1. Co3Pd3Ni2 (Pmm2): DFT-PBEsol net magnetization 0.96 Bohr magnetons per atom
2. VCuCl2F (C2/m), at 3 GPa: hybrid DFT (HSE06) net magnetization 0.00 Bohr magnetons per atom
3. AgCuCoSn (F-43m), at 10 GPa: WC (remark: doubtful) net magnetization 0.00 Bohr magnetons per atom
4. MgMn4S6 (R-3), -1.2% (0001) biaxial strain: DFT-PBEsol net magnetization 0.03 Bohr magnetons per atom
5. TiNi6Ge3Si3 (P-6m2): DFT-PBE net magnetization 0.05 Bohr magnetons per atom
6. CuMnSe2 (P3m1): DFT (LDA) net magnetization 1.04 Bohr magnetons per atom
7. K2NiV2O7 (P2): DFT (r2SCAN) net magnetization 0.17 Bohr magnetons per atom
8. γ-Co2SiO4, +1.6% (110) biaxial strain: DFT (r2SCAN) net magnetization 0.86 Bohr magnetons per atom
9. Co2PtNi (Pmmm): DFT (r2SCAN) net magnetization 1.25 Bohr magnetons per atom
10. Fe3Pt5 (Pm): AM05 net magnetization 1.24 Bohr magnetons per atom
11. Fe3NiB4 (Imm2): DFT-PBE net magnetization 0.45 Bohr magnetons per atom
12. FePtNi2 (P2/m): DFT-PBEsol net magnetization 1.09 Bohr magnetons per atom
13. L12 Pd3Fe (Pm-3m): DFT-PBEsol net magnetization 1.07 Bohr magnetons per atom; vs lab value: saturation moment per atom = 1.09 μB (Cu3Au type, 0 K, ordered state)
14. ScMnBC (P4mm): DFT (r2SCAN) net magnetization 0.63 Bohr magnetons per atom
15. LiMg2Mn3O8 (R3m), at 5 GPa: DFT-PBEsol net magnetization 0.57 Bohr magnetons per atom
16. PbCoOSe (Cmcm): DFT-PBEsol net magnetization 0.72 Bohr magnetons per atom
17. V4TlO10 (C2/m): DFT (r2SCAN) net magnetization 0.07 Bohr magnetons per atom
18. MgAgAs-type ErNiSb, -0.75% (001) biaxial strain: DFT (r2SCAN) net magnetization 1.00 Bohr magnetons per atom
19. MnPtSb (P-43m): SCAN net magnetization 1.44 Bohr magnetons per atom; vs lab value: MnPtSb (C1b, F-43m): saturation moment per atom = 1.38 μB (0 K, slowly cooled from 850 C, ordered)
20. PbRuO3 (Pm-3m), at 2.5 GPa: DFT (r2SCAN) net magnetization 0.43 Bohr magnetons per atom
21. Ti2CrN3 (Immm), +1.6% (001) biaxial strain: WC net magnetization 0.31 Bohr magnetons per atom
22. Heusler Ni2MnIn: DFT-PBE net magnetization 1.07 Bohr magnetons per atom; vs lab value: saturation moment per atom = 1.1 μB
23. Mg4VN4 (P-43m), +2.4% (001) biaxial strain: DFT-PBE net magnetization 0.11 Bohr magnetons per atom
24. CrSbO2F2 (C2/c): DFT (r2SCAN) net magnetization 0.00 Bohr magnetons per atom